DFT results

| compound | system | functional | remark | result |
|---|---|---|---|---|
| clean (110) facet of Mo | reaction Mo-[C3H7Si]* + MoCl5 → Mo-MoCl4* + [C3H7Si]Cl at a full inhibitor layer of trichloro(propyl)silane (bound by Si(nPr)Cl3 → SiC3H7* + 3 Cl*; 2.0 per nm²), 1.54 nm² surface unit cell, gas-phase pressure of 10 Pa | transition-state theory on rev-vdW-DF2//r²SCAN+rVV10 | not checked against measurements; a higher saddle may lie on the way; from a constrained structure, not a true saddle; its electronic state is in doubt; other bonds change too; with estimated vibrations | log10 of the reverse rate constant in s⁻¹ at 400 °C 5.6 |
| amorphous Si3N4 with 4.3 NH2 and 4.3 NH per nm² | reaction N-H* + WOCl4 → N-WOCl3* + HCl, 1.16 nm² cell, gas at 10 Pa | transition-state theory on HSE06-D3(BJ)//r²SCAN+rVV10 | r2SCAN+rVV10 missed its lab check on sticking probabilities; its edge-sharing tetrahedra may be unusually reactive; one patch of a glass that a learned potential made; the saddle may be that of another motion; the slab has a lower form | log10 of the reverse rate constant in s⁻¹ at 250 °C 12.1; log10 of the reactive uptake coefficient at 250 °C 0.0 |
| amorphous HfO2 with 6.7 OH per 100 Å² of surface | reaction O-H* + Hf(NMe2)4 → O-Hf(NMe2)3* + HNMe2 (Hf(NMe2)4 = tetrakis(dimethylamido)hafnium) at a full inhibitor layer of butylphosphonic acid (bound by BuPO3H2 + OH* → PC4H10O3* + H2O; 3.3 per nm²), less one molecule per cell,, 1.19 nm² surface unit cell, gas-phase pressure of 10 Pa | transition-state theory on ωB97M-V//r²SCAN+rVV10 | not checked against measurements; one patch of a glass that a learned potential made; other bonds change too; with estimated vibrations | log10 of the reverse rate constant in s⁻¹ at 250 °C -4.9 |
| amorphous SiO2 with 4.1 OH per nm², carrying the product of O-H* + Mo(PhEt)2 → O-Mo(PhEt)(PhEt·H)* | reaction Mo(PhEt)(PhEt·H)* + H2 → MoH(PhEt)(PhEt·H)* + H* (with that H on an atom that held the fragment), 1.45 nm² surface unit cell, gas-phase pressure of 10 Pa | transition-state theory on ωB97M-V//r²SCAN+rVV10 | not checked against measurements; a lower path may exist; a product has no bond to the surface, and might desorb; a structure isn't fully relaxed; one patch of a glass that a learned potential made; other bonds change too; the precursor's own reaction is doubtful; the saddle covers only part of the step; the slab has a lower form | log10 of the reverse rate constant in s⁻¹ at 250 °C 3.7 |
| clean (110) facet of W | reaction MoOCl4 → MoOCl3* + Cl* at a full inhibitor layer of trimethoxy(propyl)silane (bound by Si(nPr)(OMe)3 → SiC5H13O2* + CH2O* + ½ H2; 2.0 per nm²), 1.48 nm² surface unit cell, gas-phase pressure of 10 Pa | transition-state theory on optB88-vdW//r²SCAN+rVV10 | not checked against measurements; a product has no bond to the surface, and might desorb; each molecule is taken to wait as the bound ion; the inhibitors move aside, over an unknown barrier; with estimated vibrations | log10 of the reverse rate constant in s⁻¹ at 400 °C 9.5 |
| amorphous Ta2O5 with 4.7 OH per 100 Å² of surface | reaction [C6H6N]* + MoCl5 → Cl* + [C6H6N]MoCl4* at a full inhibitor layer of aniline (bound by aniline + OH* → C6H6N* + H2O; 3.9 per nm²), 1.27 nm² surface unit cell, gas-phase pressure of 10 Pa | transition-state theory on r²SCAN+rVV10 | not checked against measurements; from a constrained structure, not a true saddle; in the adsorbed product the ligand only bridges to the surface; one patch of a glass that a learned potential made; the slab has a lower form; the top may be a constrained point on the way into the layer; with estimated vibrations | log10 of the reverse rate constant in s⁻¹ at 400 °C 9.6 |
| clean (0001) facet of Ru | reaction AlMe3 → C3H8Al* + H* (by C-H scission; AlMe3 = trimethylaluminium), 1.01 nm² surface unit cell, gas-phase pressure of 10 Pa | transition-state theory on r²SCAN+rVV10 | this method missed its lab check on sticking probabilities; a lower path may exist; other bonds change too; with estimated vibrations | log10 of the reverse rate constant in s⁻¹ at 250 °C -0.3 |
| amorphous Al2O3 with 7.2 OH per 100 Å² of surface | reaction O-H* + SiH2Cl2 → O-SiH2Cl* + HCl, 1.11 nm² surface unit cell, gas-phase pressure of 10 Pa | transition-state theory on ωB97M-V//r²SCAN+rVV10 | r2SCAN+rVV10 missed its lab check on sticking probabilities; one patch of a glass that a learned potential made; other bonds change too; the saddle covers only part of the step; the slab has a lower form | log10 of the reverse rate constant in s⁻¹ at 250 °C 8.4; log10 of the reactive uptake coefficient at 250 °C 0.0 |
| wurtzite CoO(0001) with 5.7 bridging OH per nm² (a model of native cobalt oxide) | reaction OH* + aniline → NHPh* + H2O, 1.40 nm² surface unit cell, gas-phase pressure of 10 Pa | transition-state theory on rev-vdW-DF2//r²SCAN+rVV10 | this method missed its lab check on sticking probabilities; this method nearly closes the oxide's gap | log10 of the reverse rate constant in s⁻¹ at 250 °C 12.9; log10 of the reactive uptake coefficient at 250 °C -1.2 |
| TiN(100) (clean surface) | reaction [C2H5O]* + MoF6 → F* + [C2H5O]MoF5 at a full inhibitor layer of ethanol (bound by EtOH → C2H5O* + ½ H2; 6.7 per nm²), 1.78 nm² surface unit cell, gas-phase pressure of 10 Pa | transition-state theory on optB88-vdW//r²SCAN+rVV10 | not checked against measurements; each molecule is taken to wait as the bound ion; from a constrained structure, not a true saddle; other bonds change too; with estimated vibrations | log10 of the reverse rate constant in s⁻¹ at 400 °C 4.7 |
| clean (111) facet of Cu | reaction Ta(NMe2)5 → C10H29N5Ta* + H* (by C-H scission; Ta(NMe2)5 = pentakis(dimethylamido)tantalum) at a full inhibitor layer of acetylacetone (enol) (bound by Hacac → C5H7O2* + ½ H2; 2.7 per nm²), 1.48 nm² surface unit cell, gas-phase pressure of 10 Pa | transition-state theory on optB88-vdW//r²SCAN+rVV10 | not checked against measurements; a product has no bond to the surface, and might desorb; an unconfirmed saddle; the inhibitors move aside, over an unknown barrier; with estimated vibrations | log10 of the reverse rate constant in s⁻¹ at 250 °C 6.3 |